| Crystal | Functional | Maximum phonon frequency at Γ (simulation cell) [cm-1] |
|---|---|---|
| rock-salt ZnO | DFT (LDA) | 546.7 |